First-principles data

With PBE, we obtain for the N(C) defect in 2H-SiC (12.5% N doping) a computed widest gap near the Fermi level of 2.245 eV and a computed gap between filled and empty levels of 0.000 eV. In experiments on undoped SiC (2H, P63mc), the band gap is 3.3 eV (298 K, indirect, approximate). Calculations on the (001) surface of CaBi2 (space group Cmcm) (film thickness 4.5 Å) with rSCAN yield a work function of 3.8 eV. Calculations on a (111)-oriented film of Al (~9 Å thick, outermost Al replaced by In) with PBEsol (remark: doubtful) yield a density of states within about 0.2 eV of the Fermi level of 0.364 states/eV per atom. Calculations on In7Te10 (space group R32) with PBE+D3 (remark: doubtful: it includes the strain energy of another functional's geometry) yield a formation energy of -0.3 eV per atom. Calculations on HfNiGe (space group F-43m) with PBE yield a lattice constant a of 5.858 Å, a density of 10.23 g/cm³, a mean distance to the nearest neighbour of 2.537 Å and a mean distance from Ge to its 4 nearest neighbours of 2.537 Å. Calculations on As substituting for Sn in SnGe5Si2 (space group P3m1) (1 in 4) with PET-MAD-S 1.6 (machine-learned potential) yield a substitution energy of 0.0 eV. With PBE, we obtain for the (001) surface of Sc3Al2N5 (space group Immm) (film thickness 22.8 Å) an electron affinity of 2.6 eV. With PBEsol, we obtain for the (11-20) surface of Cr2NCl (space group P3m1) (film thickness 4.7 Å) (remark: doubtful) a surface energy of 1.0 J/m². Calculations on the S(As) defect in InAlAsSb (space group R3m) (sublattice concentration 1/7) with MACE-MPA-0 (machine-learned potential) yield a substitution energy of 0.0 eV. Calculations on InGa2P3 (space group Cm) with rSCAN (remark: doubtful: it includes the strain energy of another functional's geometry) yield a formation energy of -0.5 eV per atom. Calculations on the (100) surface of CoCu (space group C2/m) (8.1 Å film) with PBEsol yield a computed band gap of 0.0 eV. With PBEsol, we obtain for the (10-10) surface of SnGe (space group P63/mmc) (film thickness 13.3 Å) a surface energy of 0.4 J/m².